The reaction Al-O + H2O → Al-OH + H-O of one molecule with one Al-O bond in amorphous LaAlO3 (at one 1.75 Å bond picked as typical, with the attacked Al bonded to 4 O, and the leaving O to 2 Al and 2 La at angles of 85°, 121° and 126° to the bond) was studied in rev-vdW-DF2 on r²SCAN+rVV10 geometries (remark: barely checked against measurements; a learned potential made the glass; other bonds change too; probably about 0.2 eV too low, to judge by coupled cluster on molecules; the search is unsure in glasses with a metal; includes the molecule's move from another atom, where it may react more easily), where its activation barrier (from the molecule's lowest state beside the bond) equals 0.59 eV.
Within r²SCAN+rVV10, the ligand transfer F* + SiCl3(CH3) → Cl* + SiFCl2(CH3), which hands Cl to a top Al atom (originally bonded to 5 F) on α-AlF3(01-12) at its fivefold site (1.92 nm² cell) (remark: the ligand ends on another atom) is found to have a Cl-Al distance in the product between the atoms that were meant to bond of 3.81 Å.
Within PBEsol ΔSCF on r²SCAN+rVV10 geometries, a C atom (in C2H5S; bonded to 3 H and C) of reacted EtSH (split into C2H5S (on Zn) and H2O (with OH from the slab, with no bond to the surface)) on hydroxylated hexagonal (wurtzite) ZnO(10-10) with terminal OH at 3.0, bridging OH at 3.0 and H2O at 3.0 per nm² (adsorbed at an areal density of 0.75/nm²) (remark: not checked against measurements; other products may be lower) is found to have a core-level C 1s binding-energy shift (relative to C bonded to 3 H and C in gaseous EtSH) of -1.72 eV.
the reaction Ru(acac)2(CO)2* → Ru(acac)(CO)2* + acac* on Ru(10-15) (acac: acetylacetonate) was studied in RPBE//rev-vdW-DF2 (remark: this method puts whole depositions too far uphill), where its reaction energy (each species adsorbed separately) equals -2.48 eV.